DFT results

DFT-HSE06 gives Pb4LuSb3O13 (#160) a computed band gap of 2.47 eV. DFT-r2SCAN gives ScFePt6 (#123) an absorption of a small sphere in water (400 to 700 nm) of 9.6 μm²/μm³ and an absorption of a small sphere in water (700 to 1350 nm) of 3.2 μm²/μm³. DFT-r2SCAN gives Sc4RuAu3 (#123) a plasma frequency of 4.86 eV, a rms Fermi velocity of 5.45 ×10⁵ m/s, a resistivity times mean free path of 12.2 ×10⁻¹⁶ Ω m², a lowest plasma frequency of 4.33 eV, a highest plasma frequency of 5.11 eV and a resistivity times mean free path along best axis of 11.5 ×10⁻¹⁶ Ω m². r2SCAN+rVV10 predicts that LiBaInBr4 (#11) has a formation energy of -1.75 eV/atom. r2SCAN+rVV10 shifted to the HSE06 gap predicts that CsTlCaCl6 (P312) has an onset of direct absorption at 1 per μm of 3.97 eV, a computed onset above band gap of 0.17 eV, an onset of direct absorption at 10 per μm of 4.11 eV, a direct absorption at 589 nm of 0.00 per μm and an efficiency of an ideal solar cell 0.5 μm thick by direct absorption of 0.1 %. DFT-r2SCAN gives Pu2Tc2Ge2C (#12) a states at Fermi level with spin-orbit coupling of 1.01 per eV per atom. DFT-r2SCAN predicts that MgAuF6 (#148) has an electrons per atom (filled shells, Au 5d) of 8.3, a band centre from the valence band top (filled shells, Au 5d) of -4.87 eV, an electrons per atom (filled shells, F 2p) of 5.6 and a band centre from the valence band top (filled shells, F 2p) of -3.45 eV. DFT-r2SCAN gives ScTaP (Pnma) an elastic constant (C11) of 284 GPa, an elastic constant (C12) of 105 GPa, an elastic constant (C13) of 79.4 GPa, an elastic constant (C22) of 267 GPa, an elastic constant (C23) of 97.1 GPa and an elastic constant (C33) of 304 GPa. r2SCAN shifted to the HSE06 gap predicts that SrCa2F6 (#139) has a refractive index at long wavelengths of 1.46, an electronic permittivity of 2.14, a refractive index at 589 nm of 1.47, a birefringence at long wavelengths of 0.001, a birefringence at 589 nm of 0.001 and a Abbe number of 110. DFT-r2SCAN predicts that Ba3CaAu4 (#123) has a bulk modulus of 40 GPa. r2SCAN+rVV10 shifted to the HSE06 gap gives stannic fluoride (#139) a refractive index at 589 nm (across c) of 1.51 and a refractive index at 589 nm (along c) of 1.57. DFT-r2SCAN predicts that V2CoAl (#139) has an interband ε2 (3 eV) of 22 and an interband ε2 (5 eV) of 8.9. DFT-r2SCAN gives BaLaZnRuO6 (I-4) a quadrupole coupling size (La) of 67.9 MHz, a highest NQR line (La) of 14.6 MHz, a field gradient Vzz (Zn) of 1.12 ×10²¹ V/m², a field gradient's asymmetry (Zn) of 0.05, a quadrupole coupling size (Zn) of 3.31 MHz and a highest NQR line (Zn) of 0.992 MHz. DFT-r2SCAN gives Sr3Au9In2 (Immm) a states at Fermi level with spin-orbit coupling of 0.35 per eV per atom. DFT-r2SCAN gives Ac2HgPuO8 (#10) a distance to the next valence band of its spin of 0.00 eV. DFT-HSE06 predicts that SrTiRuO6 (#3) has a computed least direct gap of 0.50 eV.